Calculated properties

We ran DFT-r2SCAN on Mg$_{2}$Zn$_{6}$S$_{2}$Te$_{5}$I (P1) (short dopant–dopant distance) and found that its closest separation of the I atom pair is 4.162 angstrom.

We ran DFT-r2SCAN on Cd$_{6}$Hg$_{12}$Zn$_{3}$Te$_{19}$I$_{2}$ (P1) (pair in the far arrangement) and found that its closest separation of the I atom pair is 7.806 angstrom.

We ran r²SCAN+D3(BJ) on Se$_{18}$S$_{8}$I (P1) (pair in the far arrangement) and found that its closest separation of the I atom pair is 4.347 angstrom.